Calculated properties

When HPbSeBr in C2/m is calculated with rVV10, the calculated width of the largest electronic gap close to E_F is 1.515 eV and the calculated ε(lowest unoccupied) − ε(highest occupied) is 1.515 eV.
We ran HSE06 on Na substituting for Sr in scheelite-type SrMoO4 in I41/a (1 in 8) (remark: doubtful: a hybrid seldom loses a moment, so this one has probably kept a false state from its start) and found that its calculated width of the largest electronic gap close to E_F is 5.140 eV, its calculated ε(lowest unoccupied) − ε(highest occupied) is 0.000 eV, its total magnetic moment per cell is 0.000 Bohr magnetons and its largest local spin magnetic moment μ_spin is 0.000 Bohr magnetons.
When a neutral F vacancy (V_{F}) in cubic perovskite RbNiF3 (30-atom cell) is calculated with HSE06, the calculated width of the largest electronic gap close to E_F is 1.957 eV, the calculated ε(lowest unoccupied) − ε(highest occupied) is 0.635 eV, the total magnetic moment per cell is 1 Bohr magnetons and the largest local spin magnetic moment μ_spin is 1.789 Bohr magnetons.
We ran HSE06 on HfZrO4 in P-4m2 (under +1.2% of biaxial strain in the (001) plane) and found that its calculated width of the largest electronic gap close to E_F is 5.708 eV and its calculated ε(lowest unoccupied) − ε(highest occupied) is 5.708 eV.